ωB97M-V/SMD//B3LYP-D4 with no outer waters run on Ti(C6H4O2)(OH)(H2O)4⁺ (aq), pentagonal bipyramidal, singlet, ligand bound by 2 phenolic O; ligand, in any protonation state: catecholate finished: lowest Wiberg bond order from Ti to the ligand's phenolic O = 0.79, highest Wiberg bond order from Ti to the ligand's phenolic O = 0.80, Wiberg bond order of the Ti–hydroxide bond = 1.02, lowest Ti–H2O bond order (Wiberg) = 0.25, largest Ti–water Wiberg bond order = 0.32